First-principles data

InGa₅N₆ (space group R3, No. 146)
functional: PBEsol
computed largest eigenvalue gap in the neighborhood of the Fermi level: 1.361 eV
computed HOMO-LUMO gap: 1.361 eV

4H-ZnS (space group P6₃mc, No. 186), Cd substituting for Zn (Cd_Zn) (site 1 of 2), 1 in 16
functional: HSE06@PBE
computed largest eigenvalue gap in the neighborhood of the Fermi level: 3.295 eV
computed HOMO-LUMO gap: 3.295 eV
lab value: undoped ZnS (4H, P63mc): band gap = 3.85 eV

Mg₃Sc (space group P6₃/mmc, No. 194)
functional: r2SCAN+rVV10
remark: doubtful
near-Fermi-level density of states (DOS, window half-width ≈ 0.4 eV): 0.738 states/eV per atom

Fe₂RuCo₃Ni₆ (space group Cm, No. 8)
functional: WC
near-Fermi-level density of states (DOS, window half-width ≈ 0.4 eV): 1.413 states/eV per atom
spin polarisation near the Fermi level: -29.20 %
maximum atom-resolved spin moment: 1.923 μ_B

nickeline (NiAs) (space group P63/mmc)
functional: revPBE
near-Fermi-level density of states (DOS, window half-width ≈ 0.4 eV): 0.618 states/eV per atom

V2Cl3Br3, S substituting for Cl in a sheet, 8.33% S
functional: HSE06
remark: doubtful: the cells may differ in a second way, such as a distortion that only some of them made, so their differences needn't come from the stated change
electron affinity (EA): 5.52 eV

MgZn5O6 (space group R3), Ga substituting for Zn (site 2 of 3), 1 in 10
functional: PBE
unit-cell parameter a: 5.708 Å
cell parameter along the c axis: 15.93 Å
average nearest-neighbor distance at the 4-coordinate dopant site: 1.916 Å
per-atom volume change ΔV/V_0: 1.017 %

rock-salt HfN
functional: WC
near-Fermi-level density of states (DOS, window half-width ≈ 0.2 eV): 0.312 states/eV per atom
Fermi-surface average of v_F: 10.70 10⁵ m/s

In₂Ga₂AlP₅ (space group Imm2, No. 44), (010)-oriented surface, 4.0 Å film
functional: HSE06
computed bandgap: 2.49 eV

InGaTe₂ (space group P4/mmm, No. 123)
functional: r2SCAN
near-Fermi-level density of states (DOS, window half-width ≈ 0.4 eV): 0.380 states/eV per atom

ScBiSb₂Se₃Te₃, Pb substituting for Sb (Pb_Sb) (next to 2 Se and 4 Te) in a sheet, 1 in 4
functional: PBE
remark: doubtful
E_vac − E_F: 5.68 eV

Ba₄Nb₂O₉ (space group P6₃/m, No. 176)
functional: LDA
computed largest eigenvalue gap in the neighborhood of the Fermi level: 3.638 eV
computed HOMO-LUMO gap: 3.638 eV